Simulation summary

According to r²SCAN+rVV10, CsPt$_2$Se$_3$ in R$\bar{3}$m (at 600 kelvin) has a phonon frequency below which 50% of the heat is carried of 34 1/cm and a phonon frequency below which 90% of the heat is carried of 143 1/cm.

According to r2SCAN, KBPO$_4$F in Cc (at 300 kelvin) has a phonon frequency below which 50% of the heat is carried of 122 1/cm and a phonon frequency below which 90% of the heat is carried of 548 1/cm.

According to r²SCAN+rVV10, Cs$_2$MnTe$_2$ in Ibam (at 300 kelvin) has a phonon frequency below which 50% of the heat is carried of 22 1/cm and a phonon frequency below which 90% of the heat is carried of 61 1/cm.

At the r²SCAN+rVV10 level, CsHgAsS3 in P21/c (at 300 K) shows a phonon frequency below which 50% of the heat is carried of 19 1/cm and a phonon frequency below which 90% of the heat is carried of 49 1/cm.

At the r2SCAN level, AuSiAs in C2 (at 300 kelvin) shows a phonon frequency below which 50% of the heat is carried of 45 1/cm and a phonon frequency below which 90% of the heat is carried of 85 1/cm.

According to r2SCAN, CaGe2NbO7 in C2 (at 300 K) has a phonon frequency below which 50% of the heat is carried of 92 1/cm and a phonon frequency below which 90% of the heat is carried of 334 1/cm.

According to r²SCAN+U, KLiMn$_2$Si$_4$O$_{12}$ in C2/m (at 600 kelvin) has a phonon frequency below which 50% of the heat is carried of 144 1/cm and a phonon frequency below which 90% of the heat is carried of 461 1/cm.

At the r2SCAN level, CaWO4 in I41/a (at 300 K) shows a phonon frequency below which 50% of the heat is carried of 56 1/cm and a phonon frequency below which 90% of the heat is carried of 294 1/cm.

At the r2SCAN level, Li$_7$NbO$_6$ in R3 (at 300 kelvin) shows a phonon frequency below which 50% of the heat is carried of 79 1/cm and a phonon frequency below which 90% of the heat is carried of 152 1/cm.

According to r²SCAN+rVV10, NbSe2Cl2 in P-1 (at 600 K) has a phonon frequency below which 50% of the heat is carried of 39 1/cm and a phonon frequency below which 90% of the heat is carried of 80 1/cm.

According to r2SCAN, Ca2RhNbO6 in P21/c (at 600 K) has a phonon frequency below which 50% of the heat is carried of 81 1/cm and a phonon frequency below which 90% of the heat is carried of 264 1/cm.

According to r2SCAN, Mg$_4$CdS$_5$ in I$\bar{4}$m2 (at 300 kelvin) has a phonon frequency below which 50% of the heat is carried of 71 1/cm and a phonon frequency below which 90% of the heat is carried of 161 1/cm.